DFT results

| crystal | symmetry | case | theory | remark | result |
|---|---|---|---|---|---|
| SrAu$_2$SiS$_3$Se | P1 | - | HSE06 | - | ΔH$_f$ -0.88 eV/atom |
| MnNi$_3$Ga$_2$ | P$\bar{3}$m1 | -1.5% (0001) biaxial strain | GGA-PBEsol | - | minimum optical phonon frequency ω$_{min}$ at the Γ point (imaginary modes negative) 102.9 cm-1 |
| V$_3$Mn$_6$Al$_2$Ga | Immm | - | SevenNet-0 (machine-learned potential) | - | speed of sound (shear waves, polycrystal) 2.199 km/s; Θ$_D$ (elastic) 321.4 K |
| CsIF | I4/mmm | - | GGA-PBEsol | - | mean atomic volume 33.1 Å³ per atom |
| SrH$_2$GeO$_2$BrCl | Cm | - | MACE-MPA-0 (machine-learned potential) | - | mean atomic volume 17.8 Å³ per atom |
| TaRh$_2$ | Cmcm | -3.6% equibiaxial strain in (010), other strain components zero | LDA | - | DOS near E$_F$ (about ±0.2 eV) 0.623 states/eV per atom; E$_{strain}$ 86.00 meV per atom; ⟨σ$_∥$⟩ (tension positive) -28.89 GPa |
| BaRu | P63/mmc | - | HSE06 | - | calculated bandgap 0.00 eV |
| InGa$_3$P$_2$Bi$_2$ | Pm | - | LAK | - | DOS near E$_F$ (about ±0.2 eV) 0.093 states/eV per atom |
| TiWC | Cm | - | r²SCAN | - | ΔH$_f$ -0.55 eV/atom |
| InAlO$_3$ | R3m | - | r²SCAN | - | minimum optical phonon frequency ω$_{min}$ at the Γ point (imaginary modes negative) 188.6 cm-1; average κ$_L$ at 300 K 30.30 W/m·K; κ$_L$ (⊥ c, 300 K) 32.61 W/m·K; κ$_L$ along the c axis at 300 K 25.68 W/m·K; average lattice thermal conductivity of the isotopically pure crystal at 300 K 30.36 W/m·K |
| LiZrIrGe | F-43m | - | GGA-PBEsol | - | ΔH$_f$ -0.78 eV/atom |
| PtSn$_2$S$_3$Se$_3$ | P3m1 | - | LDA | doubtful: it relaxed to a cell whose proportions differ from the given one's by over 8% | mean atomic volume 21.3 Å³ per atom |